* hexagonal AlTi2 in #189: BLYP (remark: without LO-TO splitting) ω_max(Γ) 355 1/cm
* orthorhombic In2LuS4 in #74: DFT (r2SCAN) ρ 5.154 g cm⁻³, average distance from each atom to its closest neighbor 2.602 Å, a-axis lattice constant 7.704 Å, unit cell dimension b 7.987 Å, cell parameter along the c axis 11.16 Å, mean Lu–neighbor distance (6 nearest neighbors) 2.697 Å
* rhombohedral Ga4ZnCdO8 in #160, in the CdZnIn4O8 lattice: DFT (r2SCAN) average distance from each atom to its closest neighbor 2.048 Å, avg. 1NN shell distance (Ga site) 2.121 Å
* rhombohedral Ga3ScSe2Te4 in #160, in the ScSb3Se2Te4 lattice: r²SCAN+rVV10 DOS within ~0.2 eV of EF 0.341 states/eV per atom
* rhombohedral NaAsTe2 in #160: DD-r²SCANH calculated minimum vertical band gap 1.559 eV
* tetragonal TiScY in #107: optB88-vdW DOS within ~0.2 eV of EF 1.670 states/eV per atom, Fermi-surface average of vF 2.250 10⁵ m/s
* rhombohedral TaLaCa2O6 in #148, biaxially strained by +1.6% in the (0001) plane: PBE0 calculated band gap Eg 5.8 eV
* tetragonal Au3RhV4 in #139: PBEsol+DMFT largest persistent d-electron local moment in the paramagnet 0.613 Bohr magnetons, largest instantaneous d-shell moment m_inst 2.060 Bohr magnetons, mass enhancement factor 1.591
* tetragonal SnRhSr in #129, +2% uniaxial strain parallel to [110]: DFT-PBEsol (remark: without LO-TO splitting) ω_max(Γ) 190 1/cm
* trigonal PtTeSe in #156: OFR2 DOS within ~0.2 eV of EF 0.327 states/eV per atom, Fermi-surface average of vF 4.922 10⁵ m/s
* rhombohedral Bi2YLa in #166, +1% (10-10) biaxial strain, out-of-plane dimension fixed: r²SCAN+SOC calculated band gap Eg 0.0 eV
* monoclinic AlGaMgSe2Te2 in #5: DFT (r2SCAN) electron effective mass m* 0.32 m_e
* tetragonal TiCo in #123, in the CoMn lattice: DFT (r2SCAN) (remark: doubtful) total magnetic moment per atom 0.5 μB/atom
* monoclinic SrGeAs2O8 in #12: AM05 calculated band gap Eg 3.1 eV
* rhombohedral LuNaTe2 in #166: DFT-PBEsol (remark: without LO-TO splitting) ω_max(Γ) 158 1/cm
* Ta3Mn in Cmmm: hybrid DFT (HSE06) (remark: without LO-TO splitting) ω_max(Γ) 262 1/cm
* monoclinic Na3Fr2I2Br3 in #12: DFT (r2SCAN) V/N 40 A^3/atom
* monoclinic NbLuO4 in #12: hybrid DFT (HSE06) calculated minimum vertical band gap 5.345 eV
* orthorhombic AlIn3As2Sb2 in #25, +3% uniaxial deformation along [010], cell otherwise fixed: SCAN calculated band gap Eg 0.0 eV
* hexagonal CdBaOPo in #186: r²SCAN+D3(BJ)-ATM electron effective mass m* 0.13 m_e
* rhombohedral HfSeH2 in #166: HSE06+D3(BJ) calculated minimum vertical band gap 1.470 eV
* monoclinic CdZnMgSe2Te in #8: WC formation energy per atom -0.6 eV atom⁻¹
* tetragonal AlGa2NAs2 in #119, at 10 GPa: HSE12s calculated minimum vertical band gap 0.938 eV
* tetragonal SrHfO3 in I4/mcm: DFT (r2SCAN) a-axis lattice constant 5.743 Å, cell parameter along the c axis 8.294 Å, ρ 7.628 g cm⁻³, average distance from each atom to its closest neighbor 2.183 Å, minimum distance from Hf to its nearest neighbors 2.074 Å, maximum distance from Hf to its first-shell neighbors 2.077 Å; vs observed: SrHfO3 (perovskite): density = 7.74 g/cm³ (from unit-cell volume)